Calculations on MoMn2Al5 (I4/mmm) (-4.5% uniaxial strain along [100], other dimensions held) with PBEsol yield a total magnetic moment per atom of 0.48 Bohr magnetons per atom. Calculations on AgGaTe2 (P-4m2) with HSE06 yield a calculated band gap of 0.53 eV. Experiment gives AgGaTe2 (chalcopyrite, I-42d) a band gap of 1.32 eV (300 K). Calculations on CdTiGa2 (P4/mmm) with optB88-vdW yield a calculated band gap of 0.00 eV. Calculations on orthorhombic CaMgMn4O10 (Amm2) with PBEsol (remark: not the ground state) yield a V/N of 12.8 Å^3/atom. Calculations on monoclinic Li8Se3SO16 (P2) with evGW0@PBEsol yield an onset energy of strong light absorption (abs. coeff. 10/μm) of 8.427 eV, a R at 589 nm of 4.725 %, a 589 nm refractive index of 1.556, an imaginary refractive index (589 nm) of 0.000, a 193 nm refractive index of 1.674 and an imaginary refractive index (193 nm) of 0.000. With PET-OMat-S (machine-learned potential), we obtain for TiCrMn2Rh12 (I4/mmm) a lowest zone-centre optic mode frequency (negative when imaginary) of 89.53 cm⁻¹. Calculations on tetragonal TiRh (uniaxial strain ∥ [001]: -1.5%) with HSE12s yield a calculated band gap of 0.00 eV. In the lab, unstrained TiRh (phase not stated) shows a band gap of 0 eV (a metal, no gap). Calculations on Fe2Ni3Ge (P-3m1) (at 4.5 GPa) with TM yield an average DOS within approximately ±0.4 eV of the Fermi level of 0.746 states/eV per atom, a degree of spin polarisation around E_F of -35.61 % and a maximum local spin moment of 2.708 μ_B.